Simulation summary

Experimentally, SnO (P4/nmm) has a formation enthalpy of -285.8 kJ/mol (298 K). Calculations on litharge-type SnO with DFT-LDA (remark: doubtful: it includes the strain energy of another functional's geometry) yield an E_f of -1.58 eV per atom.